First-principles data

With rev-vdW-DF2, we obtain for a Cl_Se center (next to 3 Ta) in TaSnS2Se2 (#156) (25% Cl-doped) a density of states within about 0.4 eV of the Fermi energy of 0.375 states/eV per atom. With DFT-PBE, we obtain for a neutral In-on-Si antisite (8-fold site) in BaIn4Si3 (P4/mmm) (32-atom cell) a density of states within about 0.4 eV of the Fermi energy of 0.473 states/eV per atom. With PBE+D3(BJ), we obtain for a S_Se[0] center (next to 3 Nb) in WNbS2Se2 (#156) (24-site supercell) (remark: doubtful) a density of states within about 0.4 eV of the Fermi energy of 0.382 states/eV per atom. Calculations on an O_N center (site 1 of 2) in Ga3N2As (#156) (site fraction 1/8) with WC yield a density of states within about 0.4 eV of the Fermi energy of 0.163 states/eV per atom. With DFT-PBEsol, we obtain for Ru2Si (Pnma) a density of states within about 0.4 eV of the Fermi energy of 0.768 states/eV per atom. Calculations on a Zn_Al center (site 1 of 6) in Ta2NbWAl12 (#47) (site fraction 1/24) with DFT (LDA) yield a density of states within about 0.4 eV of the Fermi energy of 0.192 states/eV per atom. Calculations on a sheet of Ti2SnS3Se3 with DFT-PBE yield a density of states within about 0.4 eV of the Fermi energy of 0.291 states/eV per atom. Calculations on As substituting for Ge in Ni4GeSi3 (Pm) (1 in 4) with DFT-r2SCAN yield a density of states within about 0.4 eV of the Fermi energy of 0.268 states/eV per atom. With DFT-r2SCAN, we obtain for a V_Au[0] center (site 3 of 3) in Th3Au4 (#148) (28-site supercell) a density of states within about 0.4 eV of the Fermi energy of 0.923 states/eV per atom. With revPBE, we obtain for ZrCl3 (P63/mcm) a density of states within about 0.4 eV of the Fermi energy of 0.314 states/eV per atom. With rev-vdW-DF2, we obtain for a neutral W vacancy in VWN2 (Imm2) (32-atom cell) a density of states within about 0.4 eV of the Fermi energy of 0.312 states/eV per atom. Calculations on a V_Al[0] center in S-phase MgCuAl2 (32-site supercell) with DFT (LDA) yield a density of states within about 0.4 eV of the Fermi energy of 0.306 states/eV per atom. Calculations on PtIr3Ge2Si2 (#6) with PW91 yield a density of states within about 0.4 eV of the Fermi energy of 0.299 states/eV per atom. With PBE+D3, we obtain for Ge substituting for In (site 2 of 2) in In3Al2GaAs3Sb3 (Cm) (16.7% Ge) (remark: doubtful) a density of states within about 0.4 eV of the Fermi energy of 0.152 states/eV per atom. With DFT-PBE, we obtain for Mn2P2As3Cl3 (P31m) a density of states within about 0.4 eV of the Fermi energy of 0.212 states/eV per atom, a spin polarization near the Fermi level of 17.06 % and a maximum local spin moment of 3.899 Bohr magnetons. With DFT-PBEsol, we obtain for a V_Hf[0] center in HfZrSi2 (#31) (32-site supercell) a density of states within about 0.4 eV of the Fermi energy of 0.379 states/eV per atom. Calculations on a V_Ge[0] center (site 7 of 10) in SnGe10Si (#6) (24-site supercell) with DFT-r2SCAN yield a density of states within about 0.4 eV of the Fermi energy of 0.166 states/eV per atom. Calculations on A15 Nb3In with TPSS yield a density of states within about 0.4 eV of the Fermi energy of 1.323 states/eV per atom. With revTPSS, we obtain for WMo3N4 (P-3m1) a density of states within about 0.4 eV of the Fermi energy of 0.400 states/eV per atom. Calculations on a C_N[0] center in Ti3CN2 (#164) (24-site supercell) with AM05 yield a density of states within about 0.4 eV of the Fermi energy of 0.338 states/eV per atom. Calculations on a neutral Al-on-Ti antisite in TiV3Al2C2 (P3m1) (32-atom cell) with DFT-r2SCAN yield a density of states within about 0.4 eV of the Fermi energy of 0.474 states/eV per atom. Calculations on Ba2TiRuO6 (#225) with DFT-r2SCAN yield a density of states within about 0.4 eV of the Fermi energy of 0.216 states/eV per atom, a spin polarization near the Fermi level of -96.35 % and a maximum local spin moment of 1.124 Bohr magnetons. With DFT-PBE, we obtain for ScNbB2 (#31) a density of states within about 0.4 eV of the Fermi energy of 0.549 states/eV per atom. With DFT-r2SCAN, we obtain for Pt substituting for Pd in SrPd2As2 (P2/m) (1 in 12) a density of states within about 0.4 eV of the Fermi energy of 0.354 states/eV per atom. Calculations on Bi substituting for Ta in TaMoS4 (P-6m2) (1 in 4) with DFT-PBE (remark: doubtful) yield a density of states within about 0.4 eV of the Fermi energy of 0.214 states/eV per atom. With DFT-PBE, we obtain for a V_W[0] center in Tl2WCl6 (#225) (36-site supercell) (remark: doubtful) a density of states within about 0.4 eV of the Fermi energy of 0.326 states/eV per atom. With DFT-PBEsol, we obtain for Sn4As3P (#221) a density of states within about 0.4 eV of the Fermi energy of 0.368 states/eV per atom. With optB88-vdW, we obtain for a V_Ta[0] center in Ta4GeC3 (#215) (64-site supercell) a density of states within about 0.4 eV of the Fermi energy of 0.437 states/eV per atom. Calculations on an In_Si center (next to 5 Ge, 1 Mo and 4 W) in MoW3Ge4Si4 (#107) (25% In-doped) with DFT-r2SCAN yield a density of states within about 0.4 eV of the Fermi energy of 0.249 states/eV per atom. Calculations on Ni substituting for Co in MnCo2Ge (Fm-3m) (12.5% Ni) with vdW-DF-C09 yield a density of states within about 0.4 eV of the Fermi energy of 0.510 states/eV per atom, a total spin moment m_s of the cell of 20.23 Bohr magnetons and a maximum local spin moment of 3.040 Bohr magnetons. Calculations on CaZnMn4Se8 (F-43m) with DFT-PBEsol (remark: not the ground state) yield a density of states within about 0.4 eV of the Fermi energy of 0.529 states/eV per atom, a spin polarization near the Fermi level of 53.01 % and a maximum local spin moment of 3.730 Bohr magnetons. With DFT-PBEsol, we obtain for a neutral Ar interstitial in Mg2Sc (P63/mmc) (24-atom cell) a density of states within about 0.4 eV of the Fermi energy of 0.941 states/eV per atom.